Simulation summary

Q: What does r²SCAN+rVV10 give for the reaction Ru(dmpd)* + H2 → RuH* + Hdmpd on amorphous Ta2O5 with 4.7 OH per nm², carrying the product of O-H* + Ru(dmpd)2 → O-Ru(dmpd)* + Hdmpd (1.27 nm² cell) (remark: one patch of a glass that a learned potential made; the precursor's own reaction is doubtful; the reference surface relaxed to a lower form; the saddle covers only part of the step; the slab has a lower form)?
A: The ΔZPE‡ relative to the separated reactants is 0.16 eV.

Task: estimate the transition-state theory on r²SCAN+rVV10 result for the reaction RuCpEt(CO)2 → C9H9O2Ru* + H* (by C-H scission; RuCpEt(CO)2 = dicarbonyl(cyclopentadienyl)(ethyl)ruthenium) on bare C54 TiSi₂(001) surface (supercell area 1.57 nm², p_gas = 10 Pa) (remark: this method missed its lab check on sticking probabilities; a bond of the adsorbed molecule is much longer than in the gas; includes a rearrangement of the surface; the slab has a lower form).
Answer: log10 of the forward rate constant from the adsorbed state (s⁻¹) at 250 °C 5.7

Q: What does transition-state theory on HSE06-D3(BJ)//r²SCAN+rVV10 give for the reaction O-H* + GaCl3 → O-GaCl2* + HCl at a full inhibitor layer of (dimethylamino)trimethylsilane (bound by SiMe3(NMe2) + H* → SiC3H9* + C2H7N; 2.8 per nm²) on a-SiO₂ slab with 4.1 surface OH per nm² (supercell area 1.45 nm², p_gas = 10 Pa) (remark: not checked against measurements; includes a rearrangement of the surface; one patch of a glass that a learned potential made; the slab has a lower form; with estimated vibrations)?
A: The Arrhenius parameter Ea for the rate constant from the adsorbed state at 250 °C is 1.03 eV, the log10 of the forward rate constant from the adsorbed state (s⁻¹) at 250 °C is 3.2, the common logarithm of the rate coefficient for the reverse process (per second) at 250 °C is 11.1 and the log10 of the reaction probability per surface collision at 250 °C is -7.3.

Task: estimate the r²SCAN+rVV10 result for tetrakis(dimethylamido)hafnium adsorbed on a full inhibitor layer of butyl(dimethylamino)dimethylsilane (bound by SiMe2(nBu)(NMe2) + H* → SiC6H15* + C2H7N; 2.5 per nm²), less one molecule per cell, on a-HfO₂ slab with 6.7 surface OH per nm² (surface cell area 1.19 nm²) (remark: not checked against measurements; includes a rearrangement of the surface; one patch of a glass that a learned potential made).
Answer: molecular ΔE_ads (negative for binding) -0.69 eV

Task: estimate the transition-state theory on optB88-vdW//r²SCAN+rVV10 result for the reaction Mo(cht)(CO)2* + H2 → Mo(cht)(CO)(H2)* + CO on Si(100)-(2×1), with one H on each dimer atom, carrying the product of Mo(cht)(CO)3 → Mo(cht)(CO)2* + CO (1.18 nm² cell, gas at 10 Pa) (remark: not checked against measurements; the saddle may be that of another motion; with estimated vibrations).
Answer: log10 of the net rate per site in s⁻¹ at 150 °C, ignoring competing reactions -16.0, log10 of the net rate per site in s⁻¹ at 250 °C, ignoring competing reactions -11.9, log10 of the net rate per site in s⁻¹ at 350 °C, ignoring competing reactions -9.1 and log10 of the net rate per site in s⁻¹ at 450 °C, ignoring competing reactions -7.0

Task: estimate the transition-state theory on optB88-vdW//r²SCAN+rVV10 result for the reaction [C4H9S]* + Ru(acac)2(CO)2 → acac* + [C4H9S]Ru(acac)(CO)2 (Ru(acac)2(CO)2 = bis(acetylacetonato)dicarbonylruthenium) at a full inhibitor layer of butanethiol (bound by BuSH → C4H9S* + ½ H2; 6.1 per nm²), less one molecule per cell, on clean (111) surface of copper (supercell area 1.48 nm², p_gas = 10 Pa) (remark: not checked against measurements; a lower path may exist; a surface atom is drawn up, over an unknown barrier; an inhibitor lifts off the surface, over an unknown barrier; from a constrained structure, not a true saddle; the final products' energy is unknown; with estimated vibrations).
Answer: log10 of the net rate per site in s⁻¹ at 150 °C, ignoring competing reactions -37.9, log10 of the net rate per site in s⁻¹ at 250 °C, ignoring competing reactions -31.1 and log10 of the net rate per site in s⁻¹ at 350 °C, ignoring competing reactions -26.4

Task: estimate the r²SCAN+rVV10 result for the reaction C2H6ClSi* → CH3* + CH3ClSi* at a full inhibitor layer of dichlorodimethylsilane (bound by SiMe2Cl2 → SiC2H6Cl* + Cl*; 1.7 per nm²) on bare TiN(100) surface (surface cell area 1.78 nm²).
Answer: dTS(Si–C) of the bond cleaved in the reaction 2.53 angstrom, lower limit of the transition-state imaginary frequency 278 cm-1 and ΔZPE‡ -0.06 eV

Q: What does transition-state theory on rev-vdW-DF2//r²SCAN+rVV10 give for HfCl4 adsorbed on a full inhibitor layer of octylphosphonic acid (bound by OctPO3H2 + NH2* → PC8H18O3* + NH3; 4.3 per nm²), less one molecule per cell, on NH₂/NH-terminated amorphous Si₃N₄ (4.3 NH₂/nm², 4.3 NH/nm²) (supercell area 1.16 nm², p_gas = 10 Pa) (remark: not checked against measurements; one patch of a glass that a learned potential made; the reference layer relaxed to a lower form; the slab has a lower form; with estimated vibrations)?
A: The log10 of the fractional coverage of physisorbed or chemisorbed intact molecules in equilibrium with the gas at 250 °C, not counting reactions is -10.4.

Task: estimate the r²SCAN+rVV10 result for the reaction RuCp2 → C10H9Ru* + H* (by C-H scission, with the H going to the surface's O; RuCp2 = bis(cyclopentadienyl)ruthenium) on (110)-oriented Mo with a (2×1) superstructure of O in threefold hollows (one O per two surface Mo atoms) (surface cell area 1.12 nm²).
Answer: length of the new H-O bond in the product 1.00 angstrom

Q: What does r²SCAN+rVV10 give for Mo(C6H6)2 adsorbed on distorted cubic TaN(100), bare (surface cell area 1.54 nm²) (remark: a lower, reacted state exists; a structure isn't fully relaxed; the ideal slab's distortion is peculiar to this cell)?
A: The change in surface dipole moment per simulation cell upon adsorption (positive when its positive end faces outward) is 0.10 e Å, the adsorbate-induced work function shift is -0.16 eV, the zero-point energy (ZPE) contribution to the adsorption energy is -0.10 eV and the harmonic entropy change of adsorption, ΔS_ads(250 °C, 1 bar) is -166 J/(mol K).

Q: What does transition-state theory on r²SCAN+rVV10 give for tris(methylcyclopentadienyl)yttrium adsorbed on a full inhibitor layer of aniline (bound by aniline → C6H6N* + ½ H2; 2.7 per nm²) on bare W(110) (1.48 nm² cell, gas at 10 Pa) (remark: not checked against measurements; with estimated vibrations)?
A: The log10 of the fractional coverage of physisorbed or chemisorbed intact molecules in equilibrium with the gas at 250 °C, not counting reactions is -4.7.

Q: What does transition-state theory on r²SCAN+rVV10 give for the reaction Ge-H* + MoOCl4 → Ge-Cl* + MoHOCl3 on hydrogen-passivated Si₀.₅Ge₀.₅(100)-(2×1) surface with a single H on every dimer atom (supercell area 1.22 nm², p_gas = 10 Pa) (remark: this method missed its lab check on sticking probabilities; an electron probably moves on adsorption; one random arrangement of the alloy; with estimated vibrations)?
A: The log10 of the prefactor of the reaction from the adsorbed state in s⁻¹ at 250 °C is 12.2 and the log10 of the forward rate constant from the adsorbed state (s⁻¹) at 250 °C is 3.9.

Q: What does r²SCAN+rVV10 give for the reaction Ru(dmbd)(CO)3 → Ru(dmbd)(CO)2* + CO (Ru(dmbd)(CO)3 = tricarbonyl(2,3-dimethylbutadiene)ruthenium) on hydroxylated wurtzite ZnO(0001) (5.6 bridging OH/nm²) (surface cell area 1.08 nm²) (remark: not checked against measurements; the polar slab has an unscreened field)?
A: The ΔE_rxn (separated reactants → adsorbed products) is 0.00 eV, the ΔE, separated reactants → separated products is 0.26 eV and the desorption energy E_des of the gas-phase product is 0.26 eV.

Task: estimate the transition-state theory on rev-vdW-DF2//r²SCAN+rVV10 result for the reaction AlHMe2 → AlHMe* + Me* (AlHMe2 = hydridodimethylaluminium) on clean (0001) surface of ruthenium (supercell area 1.01 nm², p_gas = 10 Pa) (remark: this method missed its lab check on sticking probabilities; an upper limit; no saddle was found; other bonds change too).
Answer: log10 of the net rate per site in s⁻¹ at 150 °C, ignoring competing reactions 4.5, log10 of the net rate per site in s⁻¹ at 250 °C, ignoring competing reactions 4.5, log10 of the net rate per site in s⁻¹ at 350 °C, ignoring competing reactions 4.4 and log10 of the net rate per site in s⁻¹ at 450 °C, ignoring competing reactions 4.4

Task: estimate the transition-state theory on r²SCAN+rVV10 (no better than guessing on published processes) result for the initial uptake of tetrakis(tert-butoxo)hafnium with no inhibitor on bare NiAl(110) versus amorphous HfO2 with 6.7 OH per nm² (precursor at 10 Pa) (remark: this method missed its lab check on sticking probabilities; first steps on ideal surfaces, not a film's selectivity; one patch of a glass that a learned potential made; this approach missed its lab check on selectivity; uptake on NiAl(110) may be too high).
Answer: base-10 logarithm of the NiAl(110)-to-HfO₂ uptake rate ratio at 150 °C 0.0, base-10 logarithm of the NiAl(110)-to-HfO₂ uptake rate ratio at 250 °C -0.7 and base-10 logarithm of the NiAl(110)-to-HfO₂ uptake rate ratio at 350 °C -2.3

Q: What does HSE06-D3(BJ)//r²SCAN+rVV10 give for the reaction Zr(NMe2)4 → Zr(NMe2)4* (between the inhibitors; Zr(NMe2)4 = tetrakis(dimethylamido)zirconium) at a full inhibitor layer of butanethiol (bound by BuSH + OH* → C4H9S* + H2O; 3.0 per nm²), less one molecule per cell, on hydroxylated m-ZrO₂(1̄11) with 4.5 × 10¹⁴ bridging OH/cm² (surface cell area 1.33 nm²) (remark: not checked against measurements)?
A: The ΔE_rxn (separated reactants → adsorbed products) is -2.02 eV.

Task: estimate the transition-state theory on r²SCAN+rVV10 result for H2 adsorbed on amorphous TiO₂ with 4.1 OH per nm² after the reaction O-H* + Ru(EtCp)(NC4H4) → O-Ru(EtCp)* + pyrrole (supercell area 1.46 nm², p_gas = 10 Pa) (remark: not checked against measurements; one patch of a glass that a learned potential made).
Answer: log10 of the fractional coverage of physisorbed or chemisorbed intact molecules in equilibrium with the gas at 250 °C, not counting reactions -8.4